B20 CoGe(0 0 1) surface, 4.6 Å film
functional: PET-OMat-S (machine-learned potential)
surface formation energy: 1.24 J/m²

hexagonal Y2O3(0001) surface (P-3m1, no. 164), 5.8 Å film
functional: MACE-MPA-0+D3(BJ) (machine-learned potential)
surface formation energy: 1.04 J/m²
lab value: Y2O3 (cubic, Ia-3): mean surface energy = 1.66 J/m² (surface enthalpy)